First-principles data

Calculations on rhombohedral Ba3 La4 O9 (space group R3, #146) with r2SCAN, with faces that a learned potential relaxed and DFT didn't yield an energy of formation of a 5 nm nanocrystal based on surface slabs optimised with an ML potential instead of DFT of -3.141 eV/atom.